[optB88-vdW on rev-vdW-DF2 geometries] unmodified aluminum (111), ordered monolayer of the carboxylic acid C7H6O2 (R-COOH → RCOO* + ½ H2, R = phenyl), 4.15 molecules per nm², 2 per cell (remark: not checked against measurements; noisy by about 0.05 eV): substrate work function before coating = 4.21 eV
[BEEF-vdW on rev-vdW-DF2 geometries] unmodified iridium (111), ordered monolayer of the thiol C6H5F9S (R-SH → RS* + ½ H2, R = 1H,1H,2H,2H-perfluorohexyl), 3.14 molecules per nm², 2 per cell (remark: not checked against measurements): substrate work function before coating = 5.72 eV
[rev-vdW-DF2] uncoated θ-TaN(0001) whose outermost layer is Ta, ordered monolayer of the carboxylic acid C7H6O2 (R-COOH → RCOO* + ½ H2, R = phenyl), 3.36 molecules per nm², 1 per cell (remark: not checked against measurements): substrate work function before coating = 5.27 eV